First-principles data

[PBEsol] Rb₂KOCl (space group Cmcm, No. 63), (1 1 0) facet, film 3.9 angstroms in thickness: electron affinity = 1.11 eV
[HSE06] HfNb₂Si₂, (100)-oriented slab, approximately 10 Å thick, indexed in the ordered unit cell, with Zr on the outermost Nb sites: density of states within about 0.2 eV of the Fermi level = 0.440 states/eV per atom
[HLE16] germanium(IV) sulfide (GeS₂) (space group Fdd2, No. 43), point defect Ir_{Ge} (site 1 of 2), 16.7% Ir doping: calculated widest gap near the Fermi level = 0.504 eV, calculated gap between filled and empty levels = 0.504 eV; vs experimental value: undoped GeS2 (amorphous): optical gap = 3.2 eV (298 K, approximate)
[HSE06] Ga₂BN₃ (space group Imm2, No. 44), point defect Ga_{B}⁰, 30-atom host supercell, chemical potentials taken from the elemental phases (remark: doubtful: it includes the strain energy of another functional's geometry): defect formation energy = 0.82 eV
[LDA] MnAu₃ (space group I4/mmm, No. 139), (1 0 0) facet, film 8.0 angstroms in thickness: spin polarisation near the Fermi level = -32.58 %, largest spin moment on one atom = 4.273 μB
[PBEsol] BeOsSi (space group I4mm, No. 107), (1 0 0) facet, film 8.9 angstroms in thickness: surface energy = 3.20 J/m2
[LDA] Au₄In₅Sn₃ (space group Fmm2, No. 42), point defect V_{In}⁰ (site 1 of 3), 24-atom host supercell, chemical potentials taken from the elemental phases (remark: doubtful: it includes the strain energy of another functional's geometry): defect formation energy = 1.24 eV
[PET-OMat-S (machine-learned potential)] Mg₃Y₃PdGa₂ (space group P31m, No. 157), point defect Pd_{Mg}⁰, 27-atom host supercell, chemical potentials taken from the elemental phases: defect formation energy = -0.56 eV
[PET-OMat-S (machine-learned potential)] Ni5Cu2Ga (space group I4/mmm), neutral Ni vacancy (next to 4 Ga and 8 Ni), 32-atom cell, from the pure elements: defect formation energy = 1.15 eV
[r²SCAN] La₃Cu₂Zn₇ (space group C2/m, No. 12), (1 0 0) facet, film 8.8 angstroms in thickness: density of states within about 0.2 eV of the Fermi level = 0.689 states/eV per atom
[PBEsol] Zr₃Ir₂NiZnAl₂ (space group Amm2, No. 38), (0 1 0) facet, film 12.2 angstroms in thickness: surface energy = 2.36 J/m2
[HSE06] Pt₄Pd₃ (space group Immm, No. 71), (0 1 0) facet, film 3.9 angstroms in thickness: calculated band gap = 0.00 eV